DFT results

[r2SCAN+rVV10] LaAs2 [P21/c], (12-1) surface, ending in La over LaAs3: work function = 3.81 eV
[DFT (r2SCAN)] La2NiAl4Ge2 [I4/mmm], (101) surface, ending in Al over Ge: out-of-plane displacement of outer aluminum atoms (positive away from the slab centre) = -0.23 angstrom
[r2SCAN+rVV10] Pd3IrSe8 [No. 166]: layer exfoliation energy = 28.3 meV/Å², layer exfoliation energy (ΔE_exf) = 111 meV atom⁻¹, E_exf (lower-energy stacking) = 39.3 meV/Å², monolayer DOS at E_F = 0.61 per eV per atom
[DFT (r2SCAN)] Zr5N2 [No. 15], (2 0 -1) surface, top layer half a plane of N, then 2 Zr: work function = 4.23 eV